Calculated properties

We ran r2SCAN on trigonal Al6Nb3Hf3C10 [No. 156] (P = 10 GPa) and found that its a is 3.250 angstrom, its unit cell dimension c is 26.54 angstrom, its mass per unit volume is 7.497 g/cc, its mean nearest-neighbour distance is 2.073 angstrom and its average distance from the Nb site to its 6 nearest neighbors is 2.299 angstrom.